crystal & space group & system & functional & remark & result \\
\hline
monoclinic HfO2 & P21/c & Nb on Hf's site next to interstitial O, charge 0, spin 1/2, about C1 symmetry, nucleus: Hf with 8 O at 2.06 to 2.34 Å, 2.11 Å from the atom with the most spin & r²SCAN on HSE06 geometries & this charge is never the stable one & Voronoi spin population of the atom -0.014 electrons \\
H-Ge(111) surface with each top Ge atom singly terminated & - & etch step (*Ge)GeBr3 + HCl(g) → *GeH + GeBr3Cl(g) (HCl breaking the last Ge-Ge back bond), 1.25 nm² cell & r²SCAN+rVV10 & its k-points omit Γ, so the gap may be too wide & computed gap between the highest occupied and lowest unoccupied levels of the thin slab before reaction, including surface states 1.49 eV; computed E_gap (thin slab, incl. surface states, TS) 0.59 eV; computed electronic gap of the thin product slab (surface states included, no gas-phase products present) 1.49 eV \\
amorphous indium-zinc oxide (2:1 In:Zn) & - & Zn atom (bonded to 3 O and 1 H; to 4 O without the defect; 1.62 Å from the defect) at an O vacancy holding two H (charge 0; as two H on metals; the missing O was bonded to 1 In and 2 Zn; nearest metals Zn at 2.0 Å, In at 2.1 Å, Zn at 2.3 Å, In at 3.4 Å and In at 3.4 Å) & r2SCAN & not checked against measurements; a learned potential made the glass; with the core hole its sign may differ & Zn 1s BE shift (initial state only) vs. mean Zn BE of the defect-free film 1.01 eV; initial-state Zn 1s core-level shift (CLS) from the same atom's binding energy in the pristine structure 0.47 eV \\
interstitial H near the interface of orthorhombic HfO2(100) on amorphous Al2O3 & - & 6.3 Å into the orthorhombic HfO2 from interface 2, bonded to 1 O at charge +1, bonded to 2 Hf at charge -1, Fermi level at the VBM of orthorhombic HfO2, against H2 molecules & r2SCAN & one site in one model; the H stays a proton, with its electrons on the stack's own atoms; not checked against measurements & E^f (q = 0) 2.78 eV \\
YAG (Al5O12Y3) & - & point defect Re_Y & HSE06 & - & highest stable charge state 3 e; lowest stable charge state -2 e \\
Al(C2H5)3 adsorbed on Al-terminated RuAl(100) precovered with 2.5 (EtCp) per nm² & - & 1.61 nm² cell & optB88-vdW//rev-vdW-DF2 & the same calculation in rev-vdW-DF2 missed its lab check on clean surfaces & adsorption energy, with more negative values meaning stronger binding -1.01 eV \\
Mo((CH3)3CN)2Cl2(ads) → Mo(CH3C(CH2)(CH3)N)((CH3)3CN)Cl2(ads) + H(ads) on the Mo(110) surface precovered with 14.3 Al atoms per nm² & - & 1.75 nm² cell & r²SCAN+rVV10//rev-vdW-DF2 & the same calculation in rev-vdW-DF2 missed its lab check on clean surfaces' barriers; an adsorbed state may be short-lived; it may split as it lands & activation barrier relative to the adsorbed reactant 0.95 eV \\
Co on Si's site near the interface of pseudomorphic Si0.75Ge0.25 on Si(001) & - & 2.1 Å into the Si0.75Ge0.25 from interface 1, at a site bonded to 4 Si, Fermi level at the VBM of Si0.75Ge0.25, against hcp Co and Si & r2SCAN & one site in one model; not checked against measurements & E^f (q = 0) 1.85 eV; E^f (q = -1) 2.11 eV; E^f (q = -2) 2.74 eV \\